With r²SCAN, we obtain for N at the O position (site 3 of 6) in monoclinic gallium aluminum oxide (Ga3AlO6) (space group Cm, #8) (dopant: N, 16.7%) (remark: doubtful) a net spin moment of the cell of 1 μB and a largest spin moment on one atom of 0.565 μB. Calculations on a neutral Bi-site vacancy in orthorhombic bismuth aluminum oxide (Bi2Al4O9) (space group Pbam, #55) (calculated in a cell of 30 atoms) with r2SCAN+rVV10 yield a net spin moment of the cell of 1.001 μB and a largest spin moment on one atom of 0.483 μB. With revTPSS, we obtain for Ge substituting for Al (site 5 of 7) in Al7P2As5 (space group R3m) (14.3% Ge) (remark: doubtful) a net spin moment of the cell of 0.109 μB and a largest spin moment on one atom of 0.033 μB. With TPSS, we obtain for neutral antisite Ti on the Mg sublattice in rhombohedral MgB2TiO6 (space group R-3, #148) (calculated in a cell of 40 atoms) a net spin moment of the cell of 2 μB and a largest spin moment on one atom of 0.792 μB. With r²SCAN, we obtain for a neutral Zn-site vacancy in rhombohedral zinc indium aluminum oxide (ZnInAlO4) (space group R3m, #160) (calculated in a cell of 49 atoms) a net spin moment of the cell of 2 μB and a largest spin moment on one atom of 0.333 μB. Calculations on Fe at the Ni position (site 3 of 3) in rhombohedral Ni3TeO6 (space group R3, #146) (1 of 12 replaced) with GGA-PBEsol yield a net spin moment of the cell of 6.074 μB and a largest spin moment on one atom of 1.441 μB. With r²SCAN, we obtain for a neutral Ge vacancy in In2Ge2O7 (space group Fd-3m) (44-atom cell) a net spin moment of the cell of 4 μB and a largest spin moment on one atom of 0.576 μB. With revTPSS, we obtain for a neutral Pt-site vacancy in monoclinic SnPtS2Te2 (space group Cm, #8) (calculated in a cell of 24 atoms) (remark: doubtful) a net spin moment of the cell of 0.219 μB and a largest spin moment on one atom of 0.058 μB. With optB88-vdW, we obtain for a neutral Na-site vacancy in tetragonal Na2CaOF2 (space group P4/mmm, #123) (calculated in a cell of 24 atoms) (remark: doubtful) a net spin moment of the cell of 1 μB. Calculations on Y at the Hf position in monoclinic HfO2 (space group P21/c, #14) (dopant: Y, 25%) with GGA-PBEsol (remark: doubtful) yield a net spin moment of the cell of 0.009 μB and a largest spin moment on one atom of 0.004 μB. Calculations on N substituting for O (site 4 of 4) in CdZn3O4 (space group R3m) (6.25% N) with PBE+D3 (remark: doubtful) yield a net spin moment of the cell of 0.328 μB and a largest spin moment on one atom of 0.092 μB. Calculations on a neutral Al-site vacancy in orthorhombic aluminum arsenide (AlAs) (space group Cmc21, #36) (biaxial ε_∥ = -1% on (10-10), 32 atoms/cell) with GGA-PBEsol (remark: doubtful) yield a net spin moment of the cell of 0.405 μB and a largest spin moment on one atom of 0.034 μB. With GGA-PBEsol, we obtain for a neutral La self-interstitial in tetragonal LaOF (calculated in a cell of 24 atoms) a net spin moment of the cell of 1 μB and a largest spin moment on one atom of 0.192 μB. With GGA-PBE, we obtain for a neutral Si vacancy (site 3 of 3) in Si5P6O25 (space group R-3) (36-atom cell) a net spin moment of the cell of 4 μB and a largest spin moment on one atom of 0.541 μB. Calculations on In at the Pd position in rhombohedral Pd-Ni compound PdNi (space group R-3m, #166) (dopant: In, 25%) with GGA-PBEsol (remark: doubtful) yield a net spin moment of the cell of 2.096 μB. With rVV10, we obtain for a neutral Si-site vacancy in alpha-cristobalite SiO2 (calculated in a cell of 24 atoms) a net spin moment of the cell of 3.999 μB and a largest spin moment on one atom of 0.759 μB.